With GGA-PBEsol, we obtain for the (11-20) surface of MgZn2N2 (P-3m1) (9.9 Å film) a calculated E_gap of 0.44 eV.
With PET-MAD-S 1.6 (machine-learned potential), we obtain for a neutral N-on-Si antisite in Ti2SiN (P63/mmc) (32-atom cell, from the pure elements) an E_f of 0.90 eV.
With r²SCAN+D3(BJ)-ATM, we obtain for the (001) surface of Hf2CN (I41/amd) (9.1 Å film) (remark: doubtful) a vacuum work function of 2.79 eV.
Calculations on TaNbO5 (Cm) with r2SCAN meta-GGA (remark: doubtful: it relaxed to a cell whose proportions differ from the given one's by over 8%) yield an incompressibility of 64 GPa.
With GGA-PBEsol, we obtain for the (001) surface of CuPdBiSe3 (P212121) (6.7 Å film) a surface energy of 0.29 J/m².
With HISS, we obtain for Ba3Zn4Ge2 (C2/m) an electronic DOS in a window of about ±0.2 eV centered on the Fermi energy of 0.457 states/eV per atom.
Calculations on a Si substitutional on Ga in CdGa2O4 (P-42m) (1 in 8) with r2SCAN meta-GGA yield a c-axis length of 5.275 Å, a doped-site bond distance d_avg, averaged over the 4 nearest neighbours of 1.648 Å and a ΔV/V (per-atom volumes) of -0.279 %.
With r2SCAN meta-GGA, we obtain for a Ga substitutional on B in Sc2Rh4Cu2B (I4/mmm) (1 in 4) an a of 5.795 Å, a c-axis length of 7.527 Å, a doped-site bond distance d_avg, averaged over the 6 nearest neighbours of 2.302 Å and a ΔV/V (per-atom volumes) of 3.282 %.
With AM05, we obtain for MnFe2Ni2 (R-3m) an electronic DOS in a window of about ±0.4 eV centered on the Fermi energy of 1.248 states/eV per atom, an electron spin polarization in an energy window around E_F of -25.78 % and a highest spin moment of any atom of 2.971 Bohr magnetons.
Calculations on the (110) surface of La3AgO6 (P2/m) (12.7 Å film) with MACE-MPA-0 (machine-learned potential) yield a surface energy of 0.59 J/m².
Calculations on KCrTe2 (R-3m) with B3LYP yield a calculated E_gap of 1.16 eV.
With r2SCAN meta-GGA, we obtain for neutral Au on the Ag site (site 3 of 3) in Au4Ag3Bi (Pmma) (32-atom cell) (remark: doubtful: the cell, or its vacuum, may be too small for this result) a mean outward displacement of first-shell atoms from the defect site of -0.021 Å and a maximum displacement of a host atom from its unrelaxed position of 0.323 Å.